DFT results

1. diamond-cubic Ge in Fd-3m, cubic, Bi-vacancy complex (BiGe–VGe), at the measured lattice, charge 0, spin 1/2, about Cs symmetry, nucleus: Ge with 4 Ge at 2.45 to 2.48 Å, 2.48 Å from the atom with the most spin, mean of 2 alike: DD-PBE0 on HSE06 geometries (remark: probably depends on the cell's size; sensitive to the k-mesh; rough, as it's sensitive to the k-mesh; the isotropic part lacks core polarization) ⁷³Ge Fermi contact hyperfine interaction -5.95 MHz, anisotropic ⁷³Ge hyperfine coupling constant b (A∥ = a + 2b) -2.35 MHz
2. α-quartz GeO2, Ge-site Al (AlGe), charge +1, spin 1, about C2 symmetry, nucleus: Ge with 4 O at 1.72 to 1.75 Å, 3.76 Å from the atom with the most spin, mean of 2 alike: r2SCAN on HSE06 geometries (remark: the isotropic part lacks core polarization) ⁷³Ge Fermi contact hyperfine interaction 2.01 MHz, anisotropic ⁷³Ge hyperfine coupling constant b (A∥ = a + 2b) -0.08 MHz